Calculated properties

According to RPBE + harmonic transition-state theory on rescaled r2SCAN geometries and vibrations, interstitial B (B(i)) diffusion in hexagonal TaN (tantalum nitride) in P-62m (B on the N site with that atom kicked out in the ground state, along the fastest diffusion direction, [001], B2H6 and H2 at 1 bar each, assuming a dilute solution and no compound formation) (remark: not checked against measurements; one saddle of the network is mostly a move of host atoms, with an assumed prefactor) has a log10 permeability in atoms/(m·s) at 100 °C of -54.9, a log10 permeability in atoms/(m·s) at 400 °C of -17.9 and a log10 permeability in atoms/(m·s) at 800 °C of -0.6. At the harmonic transition-state theory on rev-vdW-DF2 level, SiHSi* → SiH* + Si* on Rh(100) (remark: this method missed its lab check on barriers; an adsorbate has partly split) shows a log₁₀ of the forward rate constant kf (s⁻¹) at 200 °C of 2.1, a log₁₀ of the forward rate constant kf (s⁻¹) at 300 °C of 4.0 and a log₁₀ of the forward rate constant kf (s⁻¹) at 400 °C of 5.3.